Computed values

| crystal | space group | functional | remark | enthalpy of formation [eV per atom] |
|---|---|---|---|---|
| ZrNbC2 | P4/mmm | PET-MAD-S 1.6 (machine-learned potential) | - | -0.85 |
| WAsI | P-6m2 | DFT (LDA) | - | 0.24 |
| BaZrIn3Sn3 | P4mm | DFT (PBEsol) | doubtful: it includes the strain energy of another functional's geometry | -0.30 |
| Hg2SSe | P3m1 | MS2 | doubtful: it includes the strain energy of another functional's geometry | -0.13 |